## Au3NbTe4 (space group P-43m)
r2SCAN results
lattice constant a: 6.280 Å

## IrRhNiAl3 (space group P3m1), Si substituting for Al (next to 3 Ir, 2 Ni and 3 Rh), 1 in 18
r2SCAN results
lattice constant a: 4.174 Å
c: 5.125 Å
mean dopant-site bond length (CN = 8): 2.505 Å
change in average atomic volume: -0.283 %

## Ra2CaPtO6 (space group Fm-3m), Cl substituting for O, 1 in 24
r2SCAN results
lattice constant a: 8.551 Å
mean dopant–nearest-neighbour distance: 2.265 Å
change in average atomic volume: 2.997 %

## Y2IrNi3 (space group R-3m)
r2SCAN results
lattice constant a: 5.044 Å
c: 12.87 Å

## Pt2SSeTe2 (space group P-3m1), substitutional arsenic on the sulfur site, 1 out of 6
r2SCAN+D3(BJ) results
lattice constant a: 3.871 Å
c: 20.11 Å
mean dopant-site bond length (CN = 3): 2.523 Å
change in average atomic volume: 0.588 %

## Cu2ZnSnO4 (space group Pmm2), substitutional magnesium on the copper site (site 1 of 2), 1 out of 8
r2SCAN+D3(BJ) results
remark: doubtful: the cells may differ in a second way, such as a distortion that only some of them made, so their differences needn't come from the stated change
lattice constant a: 5.266 Å
lattice parameter b: 10.86 Å
c: 4.044 Å
change in average atomic volume: -4.154 %

## CaYAgS3 (space group C2/m), Te substituting for S (next to 4 Ag and 2 Y), 1 in 18
r2SCAN results
lattice constant a: 17.48 Å
lattice parameter b: 3.895 Å
c: 8.162 Å
mean dopant-site bond length (CN = 6): 2.885 Å
change in average atomic volume: 1.874 %

## NbIr3 (space group R-3m)
r2SCAN results
lattice constant a: 5.515 Å
c: 6.752 Å
D_calc: 18.75 g/cm³
mean nearest-neighbor separation: 2.757 Å
mean bond length at the Nb site for 12-fold coordination: 2.757 Å
expt.: NbIr3 (L12, Pm-3m): density 18.8 g/cm³

## RbAu2AsS4 (space group I222)
r2SCAN results
lattice constant a: 6.228 Å
lattice parameter b: 8.115 Å
c: 8.728 Å

## V3W3Cr2, (010) surface slab, approximately 8 Å in thickness, {110}-oriented with respect to the parent tetragonal axes
PBEsol results
lattice constant a: 4.216 Å
lattice parameter b: 12.04 Å
mean nearest-neighbor separation: 2.497 Å
vertical distance between the top and bottom atoms: 6.395 Å

## ordered Ga0.4Al0.6 (space group R-3m)
PBEsol results
lattice constant a: 2.899 Å
c: 34.17 Å

## HfCrSi (space group Pnma)
r2SCAN results
lattice constant a: 6.688 Å
lattice parameter b: 3.430 Å
c: 7.836 Å
D_calc: 9.556 g/cm³
mean nearest-neighbor separation: 2.494 Å
shortest interatomic contact: 2.410 Å

## monoclinic As2Te3, substitutional yttrium on the tellurium site (site 3 of 3), 1 out of 18
r2SCAN+D3(BJ) results
lattice constant a: 14.44 Å
lattice parameter b: 3.985 Å
c: 10.09 Å
mean dopant-site bond length (CN = 3): 3.062 Å
change in average atomic volume: -0.776 %

## CaPt3B (space group P-6m2), substitutional nitrogen on the boron site, 1 out of 6
r2SCAN results
lattice constant a: 5.446 Å
c: 3.034 Å
mean dopant-site bond length (CN = 6): 2.237 Å
change in average atomic volume: 0.652 %

## YRh4B4 (space group P42/nmc), substitutional sulfur on the boron site, 1 out of 16
r2SCAN results
lattice constant a: 5.342 Å
c: 7.468 Å
mean dopant–nearest-neighbour distance: 1.978 Å
change in average atomic volume: 1.964 %

## YGaAl2 (space group P4/mmm)
r2SCAN results
lattice constant a: 4.216 Å
c: 4.284 Å